Computed values

| compound | symmetry | case | expt. | theory | remark | result |
|---|---|---|---|---|---|---|
| Mg4Te3Se | Amm2 | - | - | RS-DDH | - | calculated direct band gap 3.232 eV |
| lead mercury tin sulfide (Pb2HgSn3S6) | C2/m | - | - | DFT-HSE06 | - | calculated direct band gap 0.827 eV |
| thallium thorium tin sulfide (Tl2ThSnS4) | P2/m | - | - | MGGAC | - | calculated direct band gap 1.429 eV |
| Ga3Al2P2Sb3 | R3m | - | - | DFT-HSE06 | doubtful | calculated direct band gap 0.242 eV |
| Ba2ZnTe2F2 | P-4m2 | - | - | PBE0 | - | calculated direct band gap 3.077 eV |
| CdHgS2 | R3m | - | - | HISS | - | calculated direct band gap 1.460 eV |
| magnesium calcium iodide (Mg2CaI6) | C2/m | - | - | optPBE-vdW | - | calculated direct band gap 3.452 eV |
| scandium aluminum nitride (ScAlN2) | P3m1 | - | - | rSCAN | - | calculated direct band gap 3.554 eV |
| zirconium sulfide (ZrS3) | P21/m | +0.75% uniaxial strain along [100] | unstrained ZrS3 (ZrSe3 type, P21/m): smallest direct gap = 2.57 eV (single crystal, E perpendicular to b, optical absorption) | r²SCAN+rVV10 | - | calculated direct band gap 1.524 eV |
| calcium gold antimonide (Ca2AuSb) | Fm-3m | - | - | B3LYP | - | calculated direct band gap 0.925 eV |
| Ba4SeS2Te | Pmmm | - | - | DFT-HSE06 | - | calculated direct band gap 2.639 eV |
| SbSO3F | P21/m | - | - | DFT-r2SCAN | - | calculated direct band gap 4.273 eV |
| lutetium scandium niobium oxide (LuScNb2O8) | Cm | - | - | DFT-PBEsol | - | calculated direct band gap 3.597 eV |
| Li2Ga2Se3Te | C2 | -1% biaxial strain in the (010) plane | - | DD-r²SCANH+SOC | - | calculated direct band gap 3.345 eV |
| indium aluminum phosphide (InAl3P4) | Amm2 | at 3 GPa | - | DSH | - | calculated direct band gap 2.221 eV |
| copper calcium chloride (Cu2CaCl4) | P-42m | - | - | PBEsol0 | - | calculated direct band gap 4.065 eV |
| In2Al2SbAs3 | P-4m2 | +1.5% uniaxial strain along [001], other dimensions held | - | DFT-HSE06 | - | calculated direct band gap 0.899 eV; energy difference ΔE with respect to the unstrained lattice 1.678 meV atom⁻¹; uniaxial stress (tension positive) 1.322 GPa |
| Ge7Si | Cm | - | - | GFN1-xTB (tight binding) | - | calculated direct band gap 0.178 eV |
| Li3PS4 | I-42m | - | - | HISS | - | calculated direct band gap 4.648 eV |
| MgZn3Hg2S5Se | Cm | - | - | B1WC | - | calculated direct band gap 1.566 eV |
| Cs2ZrBr5I | I4mm | - | - | DD-RSH-CAM | - | calculated direct band gap 4.954 eV |
| tetragonal PbTiO3 | P4mm | +0.75% uniaxial strain along [110] | - | DFT-HSE06 | - | calculated direct band gap 3.713 eV |
| cadmium mercury sulfide (CdHg3S4) | R3m | at 0.5 GPa | - | DFT-HSE06 | - | calculated direct band gap 0.723 eV |
| KLaO2 | P63/mmc | - | - | DFT-HSE06 | - | calculated direct band gap 5.285 eV; Voigt–Reuss–Hill shear modulus 33.19 GPa; E_Hill 85.95 GPa; elastic modulus C11 165.8 GPa; elastic modulus C12 59.39 GPa; elastic modulus C13 25.62 GPa |